* ZnNiGaO4 [Imma]: HSE06 largest local spin magnetic moment μ_spin 0.881 Bohr magnetons
* NaLiBeGeSe4 [I-4, #82]: HSE06 formation enthalpy -0.9 eV per atom
* (110) LaOH surface [F-43m, #216], 9.9 Å thick: HSE12s calculated lowest direct bandgap 4.288 eV
* CaMg3Nb2N6 [P1]: r2SCAN bulk elastic modulus 143 GPa
* Mo8AlCdGe2C4 [Imm2, #44]: PET-MAD-S 1.6 (machine-learned potential) formation enthalpy -0.1 eV per atom
* Sc2HfNiCu2Al3 [Cm, #8], Ni_Cu^×, supercell size: 27 atoms: r2SCAN density of states N(E) averaged over approximately EF ± 0.4 eV 0.503 states/eV per atom
* Y3Au2Zn, slab model of the (110) surface, roughly 13 angstroms thick: r2SCAN density of states N(E) averaged over approximately EF ± 0.2 eV 0.666 states/eV per atom
* (100) NdAuSb2 surface [P4/nmm, #129], 6.6 Å thick: PBEsol net magnetic moment μ 0.8 μ_B/atom
* La3NTeSe [P21/m]: r2SCAN minimum interatomic distance 2.254 Å
* LaAgOSe [P4/nmm, #129], H_i^×, 32-atom simulation cell, with respect to the elemental phases: r2SCAN defect formation energy 2.3 eV
* Cd4Hg2MgZnTe8 [P1, #1]: PBEsol hole effective mass (harmonic mean over directions) 0.113 m_0, mixing energy relative to Cd2HgZnTe4 and Cd2HgMgTe4 in the Cm structure 0.649 meV atom⁻¹
* CsKSiH6 [F-43m, #216], Sb_Si, 1 of 8 replaced: r2SCAN (remark: doubtful: the moment doesn't fit the electron count, so bands are partly filled on this k-mesh) net spin magnetic moment per cell 0.750 Bohr magnetons, largest local spin magnetic moment μ_spin 0.070 Bohr magnetons
* HfCo2P2 [P-3m1, #164]: r2SCAN+rVV10 density of states N(E) averaged over approximately EF ± 0.2 eV 0.734 states/eV per atom
* ScInZnSe3 [P21/m], neutral Zn vacancy, 24-atom cell: r2SCAN calculated max. energy gap near EF 1.078 eV, calculated ε(lowest unoccupied) − ε(highest occupied) 0.000 eV
* Cd2MnSbO6 [C2/m, #12]: DD-RSH-CAM (remark: not the ground state) calculated max. energy gap near EF 3.711 eV, calculated ε(lowest unoccupied) − ε(highest occupied) 3.711 eV, largest local spin magnetic moment μ_spin 3.631 Bohr magnetons
* ordered Hf0.25Ti0.75N [I4/mmm, #139]: r2SCAN unit cell dimension a 4.325 Å, lattice parameter c 8.647 Å
* KYIn2Br6 [R3], neutral Y-on-In antisite (site 1 of 2), 30-atom cell: DD-PBE0 calculated max. energy gap near EF 2.057 eV, net spin magnetic moment per cell 2 Bohr magnetons, largest local spin magnetic moment μ_spin 0.451 Bohr magnetons
* SrLa2Sn2 [P4/mbm, #127], Pb_Sn, 1 of 12 replaced: MACE-MPA-0 (machine-learned potential) ΔE_sub 0.3 eV
* MnCoPtAl [F-43m, #216], V_Al^×, 32-atom simulation cell, with respect to the elemental phases: SevenNet-0 (machine-learned potential) defect formation energy 2.6 eV
* La4SnPbO10 [P2/m, #10]: LDA (remark: doubtful: it includes the strain energy of another functional's geometry) mixing energy relative to La2SnO5 and La2PbO5 in the Pbam structure 1.689 meV atom⁻¹
* RuPtGa2 [P4/mmm]: TASK density of states N(E) averaged over approximately EF ± 0.4 eV 0.276 states/eV per atom
* ScTe2 [C2/m]: LDA density of states N(E) averaged over approximately EF ± 0.4 eV 0.379 states/eV per atom
* Bi2Se2Te [R3m, #160], ultrathin sheet, 2 layers thick: PET-OMat-S+D3(BJ) (machine-learned potential) cleavage energy Ecl 0.4 J/m^2
* MnRu4FeGa2 [P4/mmm, #123], Si_Ga (site 1 of 2), 1 of 8 replaced: PBEsol density of states N(E) averaged over approximately EF ± 0.4 eV 0.667 states/eV per atom, net spin magnetic moment per cell 21.64 Bohr magnetons, largest local spin magnetic moment μ_spin 2.689 Bohr magnetons